Calculations on a surface Ta atom (bonded to 5 N; 0.7 Å below the surface's top heavy atom; one of 16 alike) of distorted cubic TaN(100) without adsorbates with r2SCAN ΔSCF on r2SCAN+rVV10 geometries (remark: its lab check passed, but had no case like this; the thin slab distorts; the surface is metastable, as it has a lower form; the slab is probably too thin, so it may be 0.4 eV off; its calibration, in a metal, may not carry over) yield a Ta 4f7/2 binding energy (referenced to the Fermi level, calibrated to one measured line) of 23.85 eV.